{"formula": "Pt₂RhGe", "sg": "Fmmm, orthorhombic", "xc": "r²SCAN", "density [g/cm3]": 15.89, "formation energy with respect to competing phases [meV per atom]": 37, "crystal binding energy relative to isolated atoms [eV per atom]": 5.50, "density of states at the Fermi level [per eV per atom]": 0.85}
{"formula": "MgCdZn2S4", "sg": "I-4", "xc": "r²SCAN", "density [g/cm3]": 3.79, "formation energy with respect to competing phases [meV per atom]": 17, "crystal binding energy relative to isolated atoms [eV per atom]": 3.29}
{"formula": "Ca₃Ni₄Sn₄", "sg": "Immm, orthorhombic", "xc": "r²SCAN", "density [g/cm3]": 6.22, "formation energy with respect to competing phases [meV per atom]": 102, "crystal binding energy relative to isolated atoms [eV per atom]": 3.82, "density of states at the Fermi level [per eV per atom]": 0.61}
{"formula": "NaBa₂ReO₆", "sg": "I4/m, tetragonal", "xc": "r²SCAN", "density [g/cm3]": 6.72, "formation energy with respect to competing phases [meV per atom]": -99, "crystal binding energy relative to isolated atoms [eV per atom]": 5.52}
{"formula": "Zr₂SiSb₃", "sg": "P4̄m2, tetragonal", "xc": "r²SCAN", "density [g/cm3]": 7.18, "formation energy with respect to competing phases [meV per atom]": 13, "crystal binding energy relative to isolated atoms [eV per atom]": 4.58, "density of states at the Fermi level [per eV per atom]": 0.27}
{"formula": "Na4NiO4", "sg": "P-1", "xc": "r2SCAN+U", "density [g/cm3]": 3.06}
{"formula": "MgSnP₂", "sg": "I4̄2d, tetragonal", "xc": "r²SCAN", "density [g/cm3]": 3.40, "formation energy with respect to competing phases [meV per atom]": -10, "crystal binding energy relative to isolated atoms [eV per atom]": 3.35}
{"formula": "CuSb", "sg": "P6₃/mmc, hexagonal", "xc": "r²SCAN", "density [g/cm3]": 7.97, "formation energy with respect to competing phases [meV per atom]": 38, "density of states at the Fermi level [per eV per atom]": 0.44}
{"formula": "Fe₅Ga₃Ge₂", "sg": "C2/m, monoclinic", "xc": "r²SCAN", "density [g/cm3]": 8.07, "formation energy with respect to competing phases [meV per atom]": 197, "crystal binding energy relative to isolated atoms [eV per atom]": 3.86, "density of states at the Fermi level [per eV per atom]": 0.55}
{"formula": "Li₃Fe₅Cr₁₀O₂₄", "sg": "Cm, monoclinic", "xc": "r2SCAN+U", "density [g/cm3]": 4.65, "formation energy with respect to competing phases [meV per atom]": 9}
{"formula": "La₃Sb₂Te", "sg": "Immm, orthorhombic", "xc": "GGA-PBEsol", "density [g/cm3]": 6.55, "formation energy with respect to competing phases [meV per atom]": -3, "density of states at the Fermi level [per eV per atom]": 0.35}
{"formula": "Ca₂RhPtP₂", "sg": "Pmc2₁, orthorhombic", "xc": "r²SCAN", "density [g/cm3]": 6.26, "formation energy with respect to competing phases [meV per atom]": 38, "crystal binding energy relative to isolated atoms [eV per atom]": 4.86, "density of states at the Fermi level [per eV per atom]": 0.67}